Calculated properties

amorphous HfO₂ slab (OH density 6.7 nm⁻²) after WCl₅ → WCl₄(ads) + Cl(ads), reaction WCl4* + H2 → WHCl3* + HCl, supercell area of 1.19 nm²; r2SCAN+rVV10 (remark: not checked against measurements; one patch of a glass that a learned potential made); activation barrier (from the adsorbed state): 1.21 eV; transition-state energy (relative to the separated reactants): 1.15 eV; reaction energy (from the separated reactants to the adsorbed products): 0.93 eV; reaction energy (from the separated reactants to the separated products): 1.41 eV; desorption energy of the gaseous product: 0.48 eV
clean W(110), reaction [C4H9S]* + MoOCl4 → Cl* + [C4H9S]MoOCl3* at a full inhibitor layer of butanethiol (bound by BuSH → C4H9S* + ½ H2; 6.1 per nm²), 1.48 nm² periodic slab, gas held at 10 Pa; transition-state theory on r2SCAN+rVV10 (remark: not checked against measurements; each molecule is taken to wait as the bound ion; from a constrained structure, not a true saddle; the adsorbed precursor is ionized, so this holds only at about one per cell; the top may be a constrained point on the way into the layer; with estimated vibrations); log10 of the prefactor of the reaction from the adsorbed state in s⁻¹ (400 °C): 12.2; log10 of the rate constant of the reaction from the adsorbed state in s⁻¹ (400 °C): -9.6
amorphous SiO2 with 4.1 OH per nm², bis(ethylcyclopentadienyl)ruthenium adsorbed on a full inhibitor layer of phenylphosphonic acid (bound by PhPO3H2 + OH* → PC6H6O3* + H2O; 3.4 per nm²), less one molecule per cell,, 1.45 nm² cell; r2SCAN+rVV10 (remark: one patch of a glass that a learned potential made; the slab has a lower form); shortest distance from the molecule's C to an inhibitor's H: 2.53 Å; height of the precursor's Ru above the undisturbed layer's top heavy atom: -0.2 Å; net Bader charge of the adsorbed molecule: 0.02 e
TiN (100), bare, reaction [C5HF6O2]* + MoO2Cl2 → Cl* + [C5HF6O2]MoO2Cl* at a full inhibitor layer of hexafluoroacetylacetone (enol) (bound by Hhfac → C5HO2F6* + ½ H2; 2.8 per nm²), less one molecule per cell,, 1.78 nm² periodic slab, gas held at 10 Pa; transition-state theory on r2SCAN+rVV10 (remark: not checked against measurements; from a constrained structure, not a true saddle; in the adsorbed product the ligand only bridges to the surface; its electronic state is in doubt; no saddle was found; other bonds change too; with estimated vibrations); log10 of the net rate per site in s⁻¹, ignoring competing reactions (250 °C): 4.2; log10 of the net rate per site in s⁻¹, ignoring competing reactions (400 °C): 4.2; log10 of the net rate per site in s⁻¹, ignoring competing reactions (550 °C): 4.1